Calculated properties

a-InGaZnO4 obtained at a quenching rate of 3 K ps⁻¹, O atom (of a hydroxyl; neighbours Ga at 1.84 Å (which has 4 O), Zn at 2.00 Å (5 O); H at 1.001 Å; 1.0 Å from the defect) at interstitial H (charge -1; as a hydroxyl; nearest metals Ga at 2.2 Å, In at 2.5 Å, Zn at 2.6 Å, Ga at 2.7 Å and Ga at 2.8 Å)
functional: r2SCAN
remark: not checked against measurements; a learned potential made the glass; it may ionize in a larger cell; metals trap two of the electrons, and in HSE06 such forms are almost never as stable as charge +1; includes a lasting rearrangement of the glass; without the cell's charged background, about 0.2 eV higher per unit of positive charge; with the core hole its sign may differ
initial-state O 1s binding-energy shift (relative to its element's mean in the defect-free film): 0.41 eV
initial-state O 1s binding-energy shift (relative to the same atom without the defect): 0.85 eV

isolated Ge⁰–Ir⁰ atom pair, zero of energy at infinitely separated atoms, lowest electronic state obtained
functional: scalar-relativistic Hartree-Fock
remark: not checked against measurements
interaction energy (0.35 Å apart): 8490.6 eV
interaction energy (0.4 Å apart): 5793.5 eV
interaction energy (0.45 Å apart): 4085.7 eV
interaction energy (0.5 Å apart): 2934.2 eV
interaction energy (0.6 Å apart): 1533.2 eV
interaction energy (0.7 Å apart): 846.2 eV

SiMe3F adsorbed on bare Si(100), with buckled dimers (p(2×2)), intact molecule, surface coverage 0.85 nm^-2
functional: r2SCAN+rVV10
remark: at best metastable, as a reacted form is lower in r2SCAN+rVV10
deformation energy of the surface: 0.11 eV
deformation energy of the adsorbate: 0.15 eV
interaction energy of the deformed adsorbate and surface: -0.92 eV
nonlocal dispersion term of the adsorption energy: -0.28 eV

MeSH adsorbed on bare NiSi(010), in the setting Pnma, whose b is the shortest axis, intact molecule, surface coverage 0.89 nm^-2
functional: r2SCAN+rVV10
remark: the thin slab distorts; the surface is metastable, as it has a lower form; at best metastable, as a reacted form is lower in r2SCAN+rVV10
shortest bond from adsorbate S to surface Ni: 2.26 Å
largest change in S-H bond length on adsorption: 0.007 Å
largest change in S-C bond length on adsorption: 0.003 Å
largest change in C-H bond length on adsorption: 0.002 Å

a-Ga-Zn-O (cation ratio Ga:Zn = 5:1), O atom (neighbours Ga at 1.83 Å (which has 4 O), Ga at 1.89 Å (3 O), Ga at 1.94 Å (5 O); 2.97 Å from the defect) at an O vacancy (charge +1; the missing O was bonded to 3 Ga; nearest metals Ga at 1.8 Å, Ga at 1.9 Å, Ga at 2.5 Å, Zn at 3.1 Å and Ga at 3.4 Å)
functional: r2SCAN
remark: not checked against measurements; a learned potential made the glass; this form is never the stable one in HSE06
isotropic ¹⁷O hyperfine coupling: -68.0 MHz
principal ¹⁷O hyperfine value (smallest in size): -57.6 MHz
principal ¹⁷O hyperfine value (middle in size): -58.2 MHz
principal ¹⁷O hyperfine value (largest in size): -88.2 MHz

neutral hydrolysis of the Si–C bond of the SiC or SiCO model cluster SiF3-CH2SiH3 in water, model with 3 extra explicit waters, reacting associatively in pure water
functional: PBE0-D3(BJ)/SMD//B3LYP-D4
remark: this method missed its lab check; the change with temperature is unreliable
log10 of the Eyring rate per bond in s⁻¹ (80 °C, in pure water): -10.1
log10 of the Eyring rate per bond in s⁻¹ (160 °C, in pure water): -7.4

ligand-exchange pathway from HfF4 + AlCl3 to HfClF3 + AlCl2F in the gas phase
functional: PW6B95-D3(BJ)//ωB97X-D3(BJ)
remark: not checked against measurements
reaction enthalpy at 298 K: -2.9 kJ/mol

gas-phase ion-pair formation e⁻ + ScHEt2 → ScHEt⁺ + C2H5⁻ + e⁻
functional: r2SCAN-D4//ωB97X-D3(BJ)
remark: not checked against measurements
thermochemical threshold energy at 0 K: 8.97 eV

beta-Si3N4, antimony substituting for nitrogen, 3-coordinate N site, mean N–Si bond length 1.74 Å, spin-only moments 1 μB (charge +1) and 0 μB (charge 0)
functional: DD-r2SCAN
remark: it has rearranged away from the named sites; one charge is never the lowest (negative U); from an extrapolated curve; such barriers missed their lab check, and real ones can be far lower
classical capture barrier from the configuration-coordinate curves (hole capture at charge 0): 0.54 eV

process SeO(g) + e⁻ → Se⁺(g) + O(g) + 2e⁻
functional: PBE0-D3(BJ)//ωB97X-D3(BJ)
remark: not checked against measurements
thermochemical threshold energy at 0 K: 14.11 eV

BAs (F-43m, no. 216), Bi_As at the (111) CTB, rotation twin, q = 0
functional: HSE06 on r2SCAN geometries (VASP)
remark: not checked against measurements
segregation energy (on the site nearest the fault plane, negative if bound): -0.096 eV

first transition state in the aqueous cleavage of the Si-H bond of SiH(SiH3)2-H (a cluster model of silicon) by HF2⁻, 6 further explicit waters, etchant at 1 mol/L, associative path; at this point: Si-F forms
functional: ωB97M-V/SMD//B3LYP-D4
Si-H Wiberg bond order (bond to the leaving group): 0.94
intrinsic atomic orbital charge on the central Si: 0.37 e
intrinsic atomic orbital charge on the leaving H: -0.14 e
Si-F Wiberg bond order (forming bond): 0.15

C (Fd-3m), Au on C's site
functional: r2SCAN with HSE06 band edges
highest stable charge: 2 e
lowest stable charge: -2 e

clean (110) facet of W, reaction ZrCl4 → ZrCl3* + Cl* at a full inhibitor layer of aniline (bound by aniline → C6H6N* + ½ H2; 2.0 per nm²), in-plane cell area 1.48 nm²
functional: rev-vdW-DF2//r2SCAN+rVV10
remark: not checked against measurements; other bonds change too; the reference layer relaxed to a lower form
reaction energy (from the separated reactants to the adsorbed products): -2.02 eV

a free-standing (110) film of 12 cation layers cut from tetragonal (P42/nmc) Hf0.5Zr0.5O2, indexed on a 3.6 × 3.6 × 5.2 Å cell, Hf and Zr in alternate planes, bare
functional: r2SCAN+rVV10
remark: not checked against measurements; it may have no barrier to the lower form; only metastable
mean bond length of O bound to 2 cations (at the face with the higher vacuum level): 2.02 Å
mean Bader charge of O bound to 2 cations (at the face with the higher vacuum level): -1.27 e
mean bond length of O bound to 3 cations (at the face with the higher vacuum level): 2.09 Å
mean Bader charge of O bound to 3 cations (at the face with the higher vacuum level): -1.32 e

a-In-Ga-O (cation ratio In:Ga = 1:2), O vacancy (charge +1; the missing O was bonded to 3 Ga; nearest metals Ga at 2.0 Å, Ga at 2.1 Å, Ga at 2.4 Å, Ga at 2.8 Å and Ga at 3.3 Å)
functional: HSE06 on r2SCAN geometries
remark: not checked against measurements; a learned potential made the glass; this form is never the stable one in HSE06
standard deviation of the whole ESR pattern from In, Ga and H hyperfine splittings: 70.5 mT
standard deviation of the whole ESR pattern from In, Ga and H hyperfine splittings (without the nucleus that adds most): 35.5 mT
participation ratio of the spin (as a share of a cell of about 180 atoms): 0.041

reaction MoH2Cp2(g) + 2 SiH3CH3(g) → MoSi2(s) + 6 C2H2(g) + 6 H2(g)
functional: optB88-vdW//rev-vdW-DF2
remark: this method missed its lab check, putting depositions too far uphill
electronic reaction energy: 12.94 eV
reaction free energy with each gas at 1 bar (200 °C): 5.91 eV
reaction free energy with each gas at 1 bar (300 °C): 4.66 eV
reaction free energy with each gas at 1 bar (400 °C): 3.38 eV

the aqueous cleavage of the Si-H bond of SiH2(GeH3)-H (a cluster model of SiGe) by F⁻, 3 further explicit waters, etchant at 1 mol/L, associative path
functional: PBE0-D3(BJ)/SMD//B3LYP-D4
remark: this method missed its lab check; the change with temperature is unreliable
log10 of the Eyring rate per bond in s⁻¹ (80 °C, 1 mol/L of etchant): -4.7

detachment of CH3 from surface-bound Mo(CH3), with both CH3 and Mo staying adsorbed, on Mo(321)
functional: r2SCAN+rVV10//rev-vdW-DF2
remark: this method puts whole depositions too far uphill
reaction energy (each species adsorbed separately): -0.15 eV

amorphous SiO2 with 4.1 OH/nm², reaction CH3O3S* + H2O → MeSO3H + OH* at a full inhibitor layer of methanesulfonic acid (bound by MeSO3H + OH* → CH3SO3* + H2O; 3.4 per nm²), in-plane cell area 1.45 nm²
functional: r2SCAN+rVV10
remark: one patch of a glass that a learned potential made; the slab has a lower form
Bader charge of the reacting Si atom at the transition state: 3.33 e
Bader charge of the reacting H atom at the transition state: 0.66 e

the gas-phase ion-pair formation e⁻ + Mo(CO)5(OH2) → Mo(CO)5⁻ + H2O⁺ + e⁻
functional: B2GP-PLYP-D3(BJ)//ωB97X-D3(BJ)
remark: not checked against measurements
thermochemical threshold energy at 0 K: 11.35 eV

monoclinic HfO2(-111) hydroxylated with 2.3 terminal OH, 2.3 bridging OH and 2.3 H2O per nm², etch step *Hf + *OH + HF(g) + HF(g) → *Hf-F + HF(g) + H2O(g) (HF turning OH into H2O, with a second HF as the proton's relay), 1.31 nm² slab cell
functional: rev-vdW-DF2//r2SCAN+rVV10
remark: not checked against measurements
reaction energy (from the separated reactants to the separated products): -0.24 eV
reaction energy (from the separated reactants to the separated products, at the best site found): -0.46 eV

the aqueous cleavage of the Zn-O bond of Zn(OH)(H2O)2-OZn(OH)(H2O)2 (a cluster model of an oxide of In, Ga, Zn or Sn, such as IGZO or ITO) by F⁻, 3 further explicit waters, etchant at 1 mol/L, a path on which the metal first binds the new group
functional: r2SCAN-D4/SMD//B3LYP-D4
remark: this method missed its lab check; the metal has fewer neighbors than in many solids, so may react far more easily than its film; the metal may hold too few waters; ωB97M-V's barriers on metals are below measured ones; forms with a further bridge, which can be much lower, were left out
Gibbs energy barrier at 25 °C (largest rise from the reactants or any minimum reached first): 29.5 kJ/mol
log10 of the Eyring rate per bond in s⁻¹ (25 °C, 1 mol/L of etchant): 7.6

a 4-layer stack of MoS2 in AbA BaB AcA CaC stacking, sites lettered from the bottom, anions in capitals
functional: HSE06 on r2SCAN+rVV10 geometries
remark: not checked against measurements
calculated band gap: 1.54 eV

CuAu-ordered Ga0.5Al0.5As, platinum substituting for gallium, ordered alloy, under the most favorable growth conditions for the defect, Δμ_Pt = -1.24 eV and Δμ_Ga = -0.64 eV relative to the elemental phases
functional: r2SCAN with HSE06 band edges
remark: the defect may not keep this charge in a larger cell; not checked against measurements
formation energy with Fermi level at valence band top (charge +3): 3.07 eV

Al adatom on freestanding pristine 1H-WSe2 monolayer, biaxially stretched by 6%, at the highest point of the minimum-energy path through the sheet
functional: r2SCAN+rVV10
deformation energy of the sheet: 1.75 eV

Ru (P63/mmc, no. 194), (0001) cleavage through a layer of interstitial O, oxygen sheet concentration 3.95/nm², equivalent to 1 in every 4 primitive planar cells, neutral supercell, split at an interlayer distance of 2.13 Å
functional: RPBE on rescaled r2SCAN geometries
remark: not checked against measurements
change in the rigid work of separation per O atom (from the pure crystal's): -2.74 eV
peak traction (in rigid separation, estimated at r2SCAN's peak opening): 29.6 GPa
relative change in the peak traction (from the pure crystal's, estimated at r2SCAN's peak opening): -15.2 %

the reaction SiHCl2* → SiHCl* + Cl* on Si-terminated C49-TiSi2(021) (axes a < c < b)
functional: optB88-vdW//rev-vdW-DF2
remark: not checked against measurements
reaction energy (each species adsorbed separately): -0.40 eV

β-Ga2O3, diffusion of interstitial nitrogen, path: the lowest for long-range travel along one line, charge +3
functional: r2SCAN
remark: a rival form or path lies close; not checked against measurements
migration volume (positive if pressure raises the barrier): -0.1 Å³
slope of the migration barrier with tensile biaxial strain in the (001) plane: -48 meV/%
slope of the migration barrier with tensile strain under uniaxial stress along [100]: 19 meV/%

a-In-Ga-O (cation ratio In:Ga = 2:1), In atom (bonded to 6 O at 2.11 to 2.34 Å), pristine structure from quench run 1
functional: r2SCAN with semicore states
remark: such values missed their lab check, which had only other elements; a learned potential made the glass
quadrupole coupling C_Q of ¹¹⁵In: -98 MHz

vapor-phase H2 addition to OsO4 producing OsO2(OH)2
functional: r2SCAN-D4//ωB97X-D3(BJ)
remark: not checked against measurements
reaction enthalpy at 298 K: -64.8 kJ/mol

interstitial Pb impurity in hydrogenated silicon carbonitride dielectric (amorphous SiCN:H, [H] = 39 at.%), defect charge 0, energetically preferred site of each cell, arithmetic mean over cells
functional: DD-PBE0 on r2SCAN geometries
remark: not checked against measurements; the glass is a bond-switching model
solution energy (against a free Pb atom): -1.30 eV